At the r²SCAN level, chromium gallium arsenide (Cr6GaAs) [R-3] (remark: metallic, and in good metals electrons carry most of the heat) shows a bulk over shear modulus of 1.55, a longitudinal sound speed of 5.02 km/s, a transverse sound speed of 2.96 km/s, a mean sound speed of 3.28 km/s, a Debye temperature of 400 K and a minimum lattice thermal conductivity of 1.0 W/(m K).

According to r²SCAN+U, cobalt gold oxide (CoAuO2) [P6_3/mmc] has a bulk over shear modulus of 2.76, a longitudinal sound speed of 5.38 km/s, a transverse sound speed of 2.66 km/s, a mean sound speed of 2.98 km/s, a Debye temperature of 400 K and a minimum lattice thermal conductivity of 1.2 W/(m K).